First-principles data

## SnSiO3 in Cm, No. 8
PBE+D3(BJ) results
volume: 13.2 Å^3/atom